Within r2SCAN, SbFeO2F2 (C2/c) (remark: doubtful) is found to have a computed minimum vertical band gap of 1.112 eV.
cubic SrVO$_{3}$ (Pm$\bar{3}$m, #221) (ferromagnetic) was studied in PBEsol (remark: doubtful), where its maximum local spin moment equals 0.255 μ_B.
Within PBE, rock-salt calcia is found to have a hole eff. mass (directional harmonic avg.) of 0.856 mₑ.
Within PBE, a freestanding sheet of BiTaSe$_{4}$ (bismuth tantalum selenide) (uniaxially strained in-plane by +1%, normal to a shortest lattice vector) is found to have an in-plane lateral strain of -0.304 %.
Within HSE06, tetragonal AsGa$_{2}$AlSb$_{4}$ (P$\bar{4}$m2, #115) is found to have a computed band gap of 0.00 eV.
trigonal Hf$_{4}$Al$_{2}$CN (P$\bar{3}$m1, #164) was studied in PBE, where its D(E) averaged from about 0.2 eV below to about 0.2 eV above E$_{F}$ equals 0.368 states/eV per atom.
Within PBEsol, rhombohedral SnGe$_{3}$Te$_{4}$ (R$\bar{3}$m, #166) (biaxially strained by +2.4% in the (10$\bar{1}$0) plane) is found to have a relative change in the (10$\bar{1}$0) interplanar spacing of -1.730 %.
Within PBE, orthorhombic TiV$_{2}$NbSi$_{8}$ (titanium vanadium niobium silicide) (Pmm2, #25) (biaxially strained by -2% in the (001) plane) is found to have a computed band gap of 0.00 eV.